hydroxylated (101) face of α-cristobalite SiO2 with 4.9 OH nm⁻² present as single silanols, band of the Mo-C stretch of C bonded to Mo and O (one mode per cell) at the reacting site after the step Mo(CO)6 → Mo(CO)5* + CO, lateral cell size 1.6 nm²
functional: PBEsol
remark: such values missed their lab check in r2SCAN+rVV10; the product may have lower forms
harmonic wavenumber: 492 cm⁻¹